V2S5 (divanadium pentasulfide) (P21/m) | r2SCAN+D3(BJ) | shortest V–neighbor distance in the first coordination shell: 2.027 angstrom | d_max from V to its first coordination shell: 2.619 angstrom
Ir3SiO8 (Immm), keeping the Ir3RuO8 lattice | r2SCAN | electronic density of states near the Fermi level (within about 0.4 eV): 0.424 states/eV per atom
MgMn4Se2Te3 (I-4m2), AFM stacking of FM (110) layers | r2SCAN | ρ_calc: 4.483 g/cc | mean nearest-neighbour distance: 2.628 angstrom
Na2ZnTiTe4 (I-4) | PET-OMat-S (machine-learned potential) | bulk modulus B: 22 GPa
MnFePtCo (Imm2), uniaxial [100] strain of -1.2% | HSE12s (remark: doubtful: it relaxed to a cell whose proportions differ from the given one's by over 8%) | atomic volume: 15 Å^3/atom
Mg2SnHg2S5 (R3m) | WC | electronic density of states near the Fermi level (within about 0.2 eV): 0.136 states/eV per atom
Nb6FeSb2 (P-62m) | HSE06 | bulk modulus B: 187 GPa
simple cubic arsenic | LDA (remark: doubtful: the k-mesh, or the interpolation on it, may be too coarse) | optical reflectance for 589 nm light: 93.29 % | RI at 589 nm: 0.898 | k at 589 nm: 7.069 | RI at 193 nm: 2.196 | k at 193 nm: 1.319 [experiment: As (grey amorphous): refractive index 3.35 (at 800 nm)]
Y3Sc3RhPbSi (P-6), -1.2% (0001) biaxial strain | r2SCAN | lattice constant a: 7.607 angstrom | unit cell dimension c: 4.270 angstrom | ρ_calc: 5.741 g/cc | mean nearest-neighbour distance: 2.922 angstrom | shortest Sc–neighbor distance in the first coordination shell: 2.788 angstrom | d_max from Sc to its first coordination shell: 3.547 angstrom
Gd2SbO2 (I4/mmm) | r2SCAN (remark: doubtful: it includes the strain energy of another functional's geometry) | heat of formation: -2.9 eV per atom
ZnSiPBi (Cc) | HSE06 | heat of formation: 0.0 eV per atom
hexagonal delafossite YCuO2 | LDA (VWN) | average electron effective mass: 0.72 m0
PbCd6Te7 (R3m) | PET-OMat-S (machine-learned potential) | heat of formation: -0.4 eV per atom
Mn3CuAl4 (Pmmm), +1.2% (001) biaxial strain | PBEsol | electronic density of states near the Fermi level (within about 0.2 eV): 0.848 states/eV per atom | near-E_F spin polarization: -47.90 % | highest spin moment of any atom: 1.935 μB | ΔE vs. the undeformed cell: 3.652 meV atom⁻¹ | average in-plane stress (σ_xx + σ_yy)/2 (tensile > 0): 3.854 GPa
S (sulphur) (Pnnm), +1.5% (001) biaxial strain | GW (G0W0 from r2SCAN) | calculated minimum direct band gap: 3.953 eV
SrPdAl3 (I4mm) | PET-OMat-S (machine-learned potential) | minimum optical phonon frequency ω_min at the Γ point (imaginary modes negative): 102.0 cm^-1
Ti4NiCu3 (Pmm2) | PET-OMat-S (machine-learned potential) | heat of formation: -0.2 eV per atom
La2O3 (lanthana) (Pnma) | PBEsol | Debye characteristic temperature from elastic data: 339.6 K [experiment: La2O3 (P-3m1): Debye temperature 433 K]
NbRu2Ni (P4/mmm), -3.6% (100) biaxial strain | OFR2 | electronic density of states near the Fermi level (within about 0.2 eV): 0.839 states/eV per atom | Fermi-surface average of v_F: 4.203 10⁵ m/s
MoRh3Al2 (P4/mmm) | MACE-MPA-0 (machine-learned potential) | minimum optical phonon frequency ω_min at the Γ point (imaginary modes negative): 91.45 cm^-1
TaNbReS6 (Cm) | TASK | electronic density of states near the Fermi level (within about 0.2 eV): 0.195 states/eV per atom
Y3NiZn2Al3 (P-62m), uniaxial [0001] strain of -1% | HSE06 | electronic density of states near the Fermi level (within about 0.2 eV): 0.418 states/eV per atom
Na2SiS3 (C2/m) | HSE06 | heat of formation: -1.1 eV per atom
FePtPdNi (I-4m2) | PBEsol+DMFT | largest lasting magnetic moment of any d shell in the paramagnetic regime: 2.787 μB | instantaneous d-shell moment (maximum over sites): 2.949 μB
RhAuCu4 (Pmmm) | PET-OMat-S (machine-learned potential) | heat of formation: 0.0 eV per atom
LuAlB2O6 (R-3) | PBEsol | average electron effective mass: 1.33 m0
Mg2CuAlTe4 (I-42m) | vdW-DF (remark: without LO-TO splitting) | maximum zone-center phonon frequency (no LO-TO splitting): 292 cm^-1
Cu3AgZn2Si2Te8 (C2), +1% biaxial strain in the (010) plane | PBEsol | 50th-percentile optical transition energy: 2.947 eV | ΔE vs. the undeformed cell: 1.015 meV atom⁻¹ | average in-plane stress (σ_xx + σ_yy)/2 (tensile > 0): 0.620 GPa
ZrW2MoSe3S5 (Pm), uniaxial [100] strain of -0.5% | optB88-vdW | calculated band gap E_g: 0.0 eV
La2PbI2 (R-3m), +1% biaxial strain in the (001) plane | vdW-DF3-opt1 | calculated band gap E_g: 0.3 eV
HfTi2N2 (Immm) | PBEsol | bulk modulus B: 213 GPa
Mg2Hg2SSe3 (R3m) | r2SCAN+rVV10 | average electron effective mass: 0.07 m0